Computed values

formula & space group & theory & computed electronic band gap [eV] & experiment \\
\hline
ThOF$_{2}$ & P6$_{3}$/mmc & HSE06 & 7.19 & - \\
Pb2ThXeO4 & P4/mmm & HSE06 & 3.15 & - \\
lithium silver fluoride (LiAgF$_{4}$) & C2/m & HSE06 & 2.91 & - \\
AcTaO4 & P2/c & r2SCAN & 4.49 & - \\
TlSrPbTaO$_{6}$ & R3 & DD-r2SCANH with spin-orbit coupling & 3.71 & - \\
MnHPO4 & C2/c & r2SCAN+U & 4.47 & - \\
intermetallic Ce$_{2}$In & P6$_{3}$/mmc & r2SCAN & 0.00 & - \\
SbSI & I$\bar{4}$ & HSE06 & 1.94 & SbSI (phase not stated): optical gap 1.92 eV (optical absorption) \\
LiAlS2 & P41212 & HSE06 & 4.85 & - \\
lithium rhodium titanium oxide (LiRhTiO$_{4}$) & Pm & HSE06 & 2.36 & - \\
Na2FeO2(OH) & Cc & r2SCAN & 2.63 & - \\
SnGe$_{2}$Cl$_{4}$ & P$\bar{3}$m1 & HSEsol & 0.90 & - \\